DFT results

Q: What does r2SCAN give for KNaAl2Sb8 in No. 31 (temperature: 600, carriers: electrons, doping: 19)?
A: The relative contribution of polar optical phonons to electron scattering in the pure crystal at 600 K is 80 %, the Fröhlich scattering rate for electrons in the pristine material at 600 K is 55.8 per ps, the n-type electrical conductivity from AMSET at a carrier density of 10¹⁹ cm⁻³ and T = 600 K is 113 S/cm, the conduction-band deformation potential is 3.6 eV and the electronic relative permittivity ε_el provided to AMSET is 12.3.